{"formula": "W₄VN₅", "sg": "P-6m2, #187", "xc": "DFT-PBEsol", "mass per unit volume [g/cm3]": 14.60, "mean NN distance [Å]": 2.141, "length of lattice vector a [Å]": 2.824, "unit-cell parameter c [Å]": 14.10, "⟨d⟩ from the V site to its 6 NNs [Å]": 2.093}
{"formula": "ZrNbAl₄", "sg": "F-43m, #216", "case": "+0.5% biaxial strain in the (001) plane", "xc": "DFT-r2SCAN", "mass per unit volume [g/cm3]": 4.822, "mean NN distance [Å]": 2.753, "shortest bond length from Nb to its first coordination sphere [Å]": 3.049, "maximum first-shell bond length around niobium [Å]": 3.197, "perpendicular strain ε⊥ along the (001) normal [%]": -0.222}
{"formula": "Ba2Cd2In", "sg": "Immm", "xc": "DFT-r2SCAN", "mass per unit volume [g/cm3]": 5.865, "length of lattice vector a [Å]": 5.051, "⟨d⟩ from the Cd site to its 10 NNs [Å]": 3.429}
{"formula": "B₂PN", "sg": "Amm2, #38", "xc": "r2SCAN+rVV10", "mass per unit volume [g/cm3]": 2.223, "mean NN distance [Å]": 1.556, "average distance d_avg from N to the 3 nearest atoms [Å]": 1.517, "average distance d_avg from P to the 3 nearest atoms [Å]": 1.807}
{"formula": "BaCuSn", "sg": "Imm2, #44", "xc": "DFT-r2SCAN", "mass per unit volume [g/cm3]": 6.331, "mean NN distance [Å]": 2.991, "length of lattice vector a [Å]": 4.854, "lattice parameter b [Å]": 8.331, "unit-cell parameter c [Å]": 8.292, "⟨d⟩ from the Cu site to its 3 NNs [Å]": 2.821}
{"formula": "Cd₃HgSb₄As₂P₂", "sg": "Cm, #8", "xc": "DFT-r2SCAN", "mass per unit volume [g/cm3]": 6.931, "mean NN distance [Å]": 2.754, "length of lattice vector a [Å]": 12.30, "lattice parameter b [Å]": 7.699, "unit-cell parameter c [Å]": 7.368, "β (conventional cell) [°]": 121.8}
{"formula": "Ba₄PbTe₅", "sg": "I4/mmm, #139", "xc": "DFT-HSE06", "mass per unit volume [g/cm3]": 5.517, "mean NN distance [Å]": 3.412, "length of lattice vector a [Å]": 4.915, "unit-cell parameter c [Å]": 34.75, "⟨d⟩ from the Pb site to its 6 NNs [Å]": 3.432}
{"formula": "NbInSn", "sg": "Cmcm, #63", "xc": "DFT-r2SCAN", "mass per unit volume [g/cm3]": 8.690, "mean NN distance [Å]": 2.880, "length of lattice vector a [Å]": 3.989, "lattice parameter b [Å]": 15.27, "unit-cell parameter c [Å]": 4.096, "⟨d⟩ from the Nb site to its 12 NNs [Å]": 3.134}
{"formula": "Pt₂PdGe", "sg": "Fmmm, #69", "xc": "DFT-PBEsol", "mass per unit volume [g/cm3]": 15.94, "mean NN distance [Å]": 2.553, "length of lattice vector a [Å]": 7.650, "lattice parameter b [Å]": 7.758, "unit-cell parameter c [Å]": 7.995, "⟨d⟩ from the Pd site to its 2 NNs [Å]": 2.501}
{"formula": "HgMg₃S₄", "sg": "R3m, #160", "xc": "DFT-r2SCAN", "mass per unit volume [g/cm3]": 3.549, "mean NN distance [Å]": 2.464, "length of lattice vector a [Å]": 4.054, "unit-cell parameter c [Å]": 39.61, "⟨d⟩ from the Mg site to its 4 NNs [Å]": 2.461}
{"formula": "Ba₃SrMg₂As₄", "sg": "Cm, #8", "xc": "DFT-r2SCAN", "mass per unit volume [g/cm3]": 4.435, "mean NN distance [Å]": 2.912, "length of lattice vector a [Å]": 17.46, "lattice parameter b [Å]": 4.571, "unit-cell parameter c [Å]": 7.957, "β (conventional cell) [°]": 90.60}
{"formula": "cubic barium zirconium oxide", "sg": "Pm-3m, #221", "xc": "DFT-r2SCAN", "mass per unit volume [g/cm3]": 6.176, "mean NN distance [Å]": 2.277, "average distance d_avg from Zr to the 6 nearest atoms [Å]": 2.103, "observed": "density 6.26 g/cm³ (pycnometry)"}